{"compound": "clean (100) surface of TiN", "system": "P atom (bonded to 3 H, and to Ti of the surface) of intact adsorbed PH3, adsorbed at an areal density of 0.86/nm²", "method": "r2SCAN ΔSCF on r2SCAN+rVV10 geometries", "remark": "not checked against measurements", "core-level P 2p3/2 binding-energy shift (relative to P bonded to 3 H in gaseous PH3, after adding the adsorbate-free surface's work function) [eV]": -2.51, "initial-state part of the P 2p3/2 shift (relative to P bonded to 3 H in gaseous PH3, after adding the adsorbate-free surface's work function) [eV]": 0.70, "final-state (screening) part of the P 2p3/2 shift (relative to P bonded to 3 H in gaseous PH3, after adding the adsorbate-free surface's work function) [eV]": -3.21}
{"compound": "gas-phase dissociation MoCl3(PMe3)⁺ → MoCl2(PMe3) + Cl⁺", "method": "ωB97M-V//ωB97X-D3(BJ)", "remark": "not checked against measurements", "dissociation energy at 0 K [eV]": 9.92}